* isolated O adatom on Re(0001): transition-state theory on RPBE with r2SCAN+rVV10's prefactor (remark: the same calculation in r2SCAN+rVV10 missed its lab check on barriers) site-to-site jump frequency per path along the easiest direction at 25 °C 0.94 s⁻¹, site-to-site jump frequency per path along the easiest direction at 100 °C 390 s⁻¹, site-to-site jump frequency per path along the easiest direction at 250 °C 380000 s⁻¹, site-to-site jump frequency per path along the easiest direction at 400 °C 1.8e+07 s⁻¹
* diffusion of subsurface O toward the Cu(111) surface, the most weakly bound atom of an adsorbed layer of 9.9 O atoms/nm² (5 per cell), with the others left on the surface, from its most stable site up to 2.15 Å deep to that on the surface: rev-vdW-DF2 (remark: not checked against measurements; the layer reconstructs the surface, and other reconstructions may be lower; a host atom moved far off its site; metastable, as a structure with a displaced host atom lies lower; a whole plane shifted sideways, so it may depend on the slab's size; the highest saddle was missed, so the barrier is only a lower bound; the saddle leads to a state with a displaced host atom) attempt frequency ν_0 (T = 300 °C) 3e+12 s⁻¹
* shorted Hf0.5Zr0.5O2-based FeCAP (Pca21 phase, (111) orientation) with Ir(111) electrodes, 6 cation planes thick, ordered alloy, fcc Ir strained to fit the film, abrupt single-domain model, polarization counted from cubic fluorite, with 1/2 O removed and 1/2 F added for each outermost cation at its top interface, polarized away from the top interface: LDA on r2SCAN+rVV10 geometries (remark: not checked against measurements; includes any change in the interface's reconstruction) energy change from the stoichiometric interface (relative to O2 and F2 at 0 K, uncorrected) -0.38 eV per O replaced
* wet-etch step in which aqueous HF2⁻ breaks the Ta-O bond of the Ta2O5 cluster model TaO(OH)2-OTaO(OH)2, 3 further explicit waters, etchant at 1 mol/L, a path on which the metal first binds the new group: PBE0-D3(BJ)/SMD//B3LYP-D4 (remark: this method missed its lab check; includes the metal's uptake of water; the metal may hold too few waters; forms with a further bridge, which can be much lower, were left out) ΔG_RC relative to isolated reactants (T = 25 °C) -57.8 kJ/mol, Gibbs free energy of the first transition state (Ta-F bond formation and H transfer) relative to the separated reactants at 25 °C -28.0 kJ/mol, Gibbs free energy of the second transition state (H transfer) relative to the separated reactants at 25 °C -69.3 kJ/mol, Gibbs free energy change at 25 °C from the separated reactants to the second intermediate, with the bond intact and a new non-water ligand on the metal center -93.7 kJ/mol, ΔG‡ for Ta-F bond formation via TS3 measured from the separated reactants at 25 °C -73.4 kJ/mol
* amorphous phase of In-Ga-Zn-O with 1:4:1 cation stoichiometry, In atom (bonded to 6 O; 3.90 Å from the defect) at interstitial H (charge -1; as H on metal; nearest metals Ga at 1.6 Å, Zn at 1.8 Å, Ga at 2.8 Å, Ga at 2.9 Å and Ga at 3.0 Å): DFT (r2SCAN) (remark: not checked against measurements; a learned potential made the glass; usually not the lowest form at this charge; without the cell's charged background, about 0.2 eV higher per unit of positive charge; with the core hole its sign may differ) initial-state In 1s binding energy relative to the average for indium in the defect-free film -0.63 eV, defect-induced initial-state shift in the In 1s binding energy of the same atom -0.15 eV
* pristine rutile SnO2(110) surface, band of the Sn-O stretch of O bonded to Mo and two Sn (3 modes per cell) at the reacting site after the step MoO2Cl2 → MoO2Cl* + Cl*, 1.3 nm² cell: rev-vdW-DF2 (remark: not checked against measurements; the product may have lower forms; less sure, as it couples to atoms that were held) IR intensity per cell from the dynamic dipole normal to the surface 22 km/mol
* an Al vacancy near the interface of pseudomorphic Al0.5Ga0.5N on GaN(0001), 3.5 Å into the Al0.5Ga0.5N from interface 2, the N face, (000-1), of GaN against Al0.5Ga0.5N, at a site bonded to 4 N: DFT (r2SCAN) (remark: one site in one model; the same calculation in HSE06 missed its lab check) thermodynamic charge transition level ε(0/-1) referenced to the GaN valence band maximum 0.79 eV, thermodynamic charge transition level ε(-1/-2) referenced to the GaN valence band maximum 1.22 eV, thermodynamic charge transition level ε(-2/-3) referenced to the GaN valence band maximum 1.60 eV
* dissociative attachment Pd(NH2)(CH3COCHCOCH3) + e⁻ → Pd(NH2)⁻ + CH3COCHCOCH3 in the gas phase, acac: acetylacetonato: B2GP-PLYP-D3(BJ)//ωB97X-D3(BJ) (remark: not checked against measurements) thermochemical threshold at 0 K 1.68 eV
* amorphous HfO2 surface with an OH density of 6.7 nm⁻², reaction O-AlMe2* + H2O → O-AlMe(OH)* + CH4 (co-reactant's ligand exchange; following O-H* + AlMe3 → O-AlMe2* + CH4; the grafted Al is bonded to one O and one OH of the surface), 1.19 nm² cell: HSE06-D3(BJ)//r2SCAN+rVV10 (remark: r2SCAN+rVV10 missed its lab check on barriers; a higher saddle may lie on the way; one patch of a glass that a learned potential made; the barrier may be largely the molecule's release from another site) highest minimum-to-saddle barrier 0.92 eV, transition-state energy relative to the separated reactants 0.22 eV, max(E_j − E_i) over all states i and later states j of the reaction path, including the desorbed state 0.92 eV
* α-cristobalite SiO2(101) with 4.9 single silanols per nm², reaction O-AlBr2* + NH3 → O-AlBr(NH2)* + HBr (co-reactant's ligand exchange; following O-H* + AlBr3 → O-AlBr2* + HBr; the grafted Al is bonded to one O and one OH of the surface), 1.63 nm² cell: r2SCAN+rVV10 (remark: the saddle covers only part of the step; the saddle may be that of another motion; so low a frequency is only rough) lower bound for the imaginary frequency ν‡ at the saddle point 54 1/cm
* gas-phase protolysis Pt(CH3)3Cp + CH3OH → Pt(CH3O)(CH3)3 + CpH: ωB97X-D3(BJ) r_H–C (new bond in product 2) 1.11 Å, Mayer bond order between the newly bonded H and C atoms in the second product 0.92
* cubic yttrium oxide, N at the O position (NO), charge +2, C1 symmetry: PBEsol at r2SCAN's lattice N-O bond distance at the defect site 1.381 Å
* NbF5 + GeH3 → NbF4 + GeH3F (abstraction, gas phase): transition-state theory with Eckart tunneling on CCSD(T)//ωB97X-D3(BJ) (remark: not checked against measurements; its basis overbinds saddles with such heavy atoms, so the barrier is probably too low) base-10 logarithm of the limiting high-pressure rate constant k_∞ in cm³ molecule⁻¹ s⁻¹ at 100 °C -16.7, base-10 logarithm of the limiting high-pressure rate constant k_∞ in cm³ molecule⁻¹ s⁻¹ at 200 °C -16.0, base-10 logarithm of the limiting high-pressure rate constant k_∞ in cm³ molecule⁻¹ s⁻¹ at 300 °C -15.5, base-10 logarithm of the limiting high-pressure rate constant k_∞ in cm³ molecule⁻¹ s⁻¹ at 400 °C -15.2
* orthorhombic dimolybdenum carbide in Pbcn, Mn at the Mo position (MnMo): DFT (r2SCAN) (remark: not checked against measurements) solution energy of Mn relative to bulk Mn and bulk Mo 0.26 eV
* Cu substituting for Al at the coincidence interface of NiAl(110) with Si-terminated 3C-SiC(111), one solute atom per 1.16 nm², matched at 10:14 surface cells, rotated by 10.9°, SiC strained by 1.4% and -0.6%: DFT (r2SCAN) (remark: this method missed its lab check; an idealized interface, with no sites tried inside the SiC) free-surface minus interface segregation energy per solute atom (Rice-Wang, negative = embrittling), with the solute on the NiAl fracture surface 0.39 eV, change in ideal work of separation per unit area on solute segregation, solute remaining on the NiAl surface 0.05 J/m2
* outward hopping of O at the Al termination of NiAl(100), 1.5 O atoms/nm², from its most stable site 2.15 to 4.3 Å deep to that up to 2.15 Å deep: rev-vdW-DF2 (remark: not checked against measurements) energy barrier for the entire pathway, neglecting zero-point vibrational energy 0.10 eV, zero-point energy correction to the barrier -0.02 eV, attempt frequency ν_0 (T = 300 °C) 7.9e+12 s⁻¹